Calculations on the Mg_Si defect in Cr3Si (trichromium silicide) [#223] (1 of 8 replaced) with r2SCAN+rVV10 yield a near-Fermi-level density of states (DOS, window half-width ≈ 0.4 eV) of 0.640 states/eV per atom. Calculations on the (100) face of Sc5AsSe5 [#12] (thickness t = 17.1 Å) with GGA-PBEsol yield a surface energy γ of 1.35 J/m^2. Calculations on the K_Sr defect in Sr2CaPt7Si2 [#12] (1 of 6 replaced) with r2SCAN+SOC (remark: doubtful: it includes the strain energy of another functional's geometry) yield an energy of substitution of 1.67 eV. With GGA-PBEsol, we obtain for the neutral Ag_Si defect (site 1 of 3) in La2Ni3AgSi4 [#115] (periodic cell with 30 atoms) a near-Fermi-level density of states (DOS, window half-width ≈ 0.4 eV) of 0.584 states/eV per atom. With GGA-PBEsol, we obtain for the (10-10) face of Ba2NF [#166] (thickness t = 3.4 Å) a surface energy γ of 0.60 J/m^2. With GGA-PBEsol, we obtain for MnCoPt6Pd2Ni2 [Pm] a ΔE_f of -0.10 eV/atom. With GGA-PBEsol, we obtain for the neutral V_Ga defect (site 1 of 3) in Sr3Ga3N5 [#2] (periodic cell with 44 atoms) (remark: doubtful: the moment doesn't fit the electron count, so bands are partly filled on this k-mesh) a M_tot per cell of 2.856 μ_B and a largest local magnetic moment (spin contribution) of 0.523 μ_B. Calculations on the Te_Br defect in Zr2Br3Cl3 [#189] (1 of 9 replaced) with r2SCAN+D3(BJ) yield an a of 6.716 angstrom, a unit-cell parameter c of 6.159 angstrom, a ⟨d⟩ from the doped site to its 2 NNs of 2.763 angstrom and a change in cell volume per atom of 2.419 %. Calculations on Cu substituting for Hg (next to 1 Se and 3 Te) in CdHg3SeTe3 [Amm2] (1 in 12) with r²SCAN yield an a of 4.529 angstrom, a cell parameter along the b axis of 9.075 angstrom, a unit-cell parameter c of 12.85 angstrom, a ⟨d⟩ from the doped site to its 4 NNs of 2.550 angstrom and a change in cell volume per atom of -2.538 %. Calculations on BiSAt [#11] with HISS yield a calculated largest E_g near the Fermi energy of 2.100 eV and a calculated HOMO-LUMO energy gap ΔE_HL of 2.100 eV. With SevenNet-l3i5 (machine-learned potential), we obtain for the (110) face of Hf3ZrC4 [#123] (thickness t = 11.6 Å) a surface energy γ of 1.92 J/m^2. With LDA, we obtain for NaMg2AlSe2S2 [Fmm2] (remark: doubtful: it includes the strain energy of another functional's geometry) an energy relative to the composition-weighted average of NaMg2AlS4 and NaMg2AlSe4 in their I-42m forms of 4.313 meV per atom. Calculations on an ultrathin sheet of NbWTe4 with r2SCAN+rVV10 yield a near-Fermi-level density of states (DOS, window half-width ≈ 0.4 eV) of 0.520 states/eV per atom. With HSE06, we obtain for the (010) face of Ag2CdGeSe3Te [#8] (thickness t = 16.8 Å) a calculated E_gap of 1.45 eV. With GGA-PBEsol, we obtain for the neutral V_Ti defect in Hf3Ti3Ge2Si [#157] (periodic cell with 27 atoms) a near-Fermi-level density of states (DOS, window half-width ≈ 0.4 eV) of 0.794 states/eV per atom. Calculations on the (110) face of half-Heusler CaAuBi (thickness t = 14.5 Å) with GGA-PBEsol yield a surface energy γ of 0.75 J/m^2. With HSE06, we obtain for the (100) face of HfNb2Ga2 [#127] (thickness t = 17.5 Å) an electron work function of 3.92 eV. Calculations on the (100) face of CaPdGa2Ge [#107] (thickness t = 6.2 Å) with LDA yield an electron work function of 3.95 eV. With GGA-PBEsol, we obtain for B substituting for Si in SiWO5 [C2/c] (1 in 4) a M_tot per cell of 0.995 μ_B and a largest local magnetic moment (spin contribution) of 0.097 μ_B. With HSE06, we obtain for Be2SnSiSb2As2 [#1] a m_e* of 0.27 m_e. With r2SCAN+rVV10, we obtain for the Nb_Mg defect in magnesium metasilicate post-perovskite [#63] (1 of 12 replaced) (remark: doubtful: it includes the strain energy of another functional's geometry) an energy of substitution of 5.53 eV. Calculations on the (010) face of Mg2Cd3Se2Te3 [#8] (thickness t = 4.5 Å) with PET-MAD-S 1.6 (machine-learned potential) yield a surface energy γ of 0.30 J/m^2. With r²SCAN, we obtain for Rh3NiAl4 [#123] an a of 2.970 angstrom and a unit-cell parameter c of 11.67 angstrom. Calculations on the Ga_Sn defect in UPt2Sn [#194] (1 of 8 replaced) with GGA-PBEsol yield an a of 4.105 angstrom, a unit-cell parameter c of 11.47 angstrom, a ⟨d⟩ from the doped site to its 6 NNs of 2.670 angstrom and a change in cell volume per atom of -0.786 %. With BEEF-vdW, we obtain for TaW5Pt2 [#115] a near-Fermi-level density of states (DOS, window half-width ≈ 0.4 eV) of 0.983 states/eV per atom and an energy relative to the composition-weighted average of W3Pt and Ta3Pt in their Pm-3n forms of -1.968 meV per atom. With GGA-PBEsol, we obtain for the (110) surface of Heusler TiCo2Sn [Fm-3m] (4.2 Å film) a mean NN distance of 2.349 angstrom, a film thickness t from the outermost nuclear positions of 2.661 angstrom and a separation of the closest pair of atoms of 2.268 angstrom. Calculations on the (010) face of GaAlN2 [#33] (thickness t = 9.4 Å) with GGA-PBEsol yield a calculated E_gap of 2.42 eV. With r²SCAN, we obtain for Ga8P2As4BiSb [#121] an atomic volume of 23.8 Å³/atom. Calculations on Sn2PbTeO4Br2 [#38] with MS0 yield a m_h* (harmonic average over directions) of 1.381 m_e. With r²SCAN, we obtain for a neutral Ni vacancy (site 1 of 5) in Ni8Ge3Si [Imm2] (36-atom cell) an average nearest-neighbor outward relaxation at the defect site of -0.070 angstrom and a maximum host-atom displacement Δr_max of 0.294 angstrom. Calculations on the neutral Ca_Sn defect (5-fold site) in Ca2Pt4AuSn3 [#115] (periodic cell with 30 atoms) with MS-B86bl yield a near-Fermi-level density of states (DOS, window half-width ≈ 0.4 eV) of 0.403 states/eV per atom. With r²SCAN, we obtain for a (11-20) thin film of YNi2Ga (thickness ≈ 12 Å, indices referred to the ordered cell, Sn substituted for the outermost Ga) a near-Fermi-level density of states (DOS, window half-width ≈ 0.2 eV) of 0.648 states/eV per atom.